Calculated properties

We ran HSE06 (our DFT code, free layers: 2, k points: 12, layers: 4, vacuum ang: 18) on oxygen chemisorbed on a one-atom-thick platinum overlayer on the (111) face of gold and found that its energy of adsorption of oxygen at 1/4 ML surface coverage is -1.50 eV and its work-function change Δφ at 1/4 monolayer is -0.04 eV.
We ran r²SCAN (VASP, relaxed) on substitutional Sb on Si site 1 of plane 3, with 4 Si nearest neighbors, in sample 23 of an amorphous Ti0.50Si0.50 contact to Si and found that its dopant segregation energy referenced to the bulk is -0.309 eV, its change in electron Schottky barrier height is -0.331 eV and its volume expansion caused by the dopant is 9.79 Å3.
When a Σ11(113) Co grain boundary with N segregated to interstitial site 1 is calculated with r²SCAN (our DFT code, relaxing), the segregation energy per defect is -0.23 eV, the grain boundary energy per unit area is 0.195 J/m^2 and the excess volume is 0.404 angstrom.
When silicon contacted by amorphous Ti0.50Si0.50 (wide sample 1) with the Si atom at site 1 of plane 1 (first neighbours: 2 Ti, 3 Si) replaced by In is calculated with a tunnelling model on r²SCAN (VASP, unrelaxed, spin orbit: False), the log10(contact resistivity in ohm-cm²) is -8.44.